Calculated properties

(100)-oriented Y4Ru3Ni surface (I4/mmm, No. 139), 7.1 Å slab / r²SCAN (remark: doubtful) / density of states N(E) averaged over approximately EF ± 0.2 eV 0.996 states/eV per atom
m-lanthanum vanadate, Ru substituting for vanadium (Ru_V), site fraction 1/4 / r²SCAN / cell spin magnetic moment 1 Bohr magnetons / highest spin moment of any atom 0.513 Bohr magnetons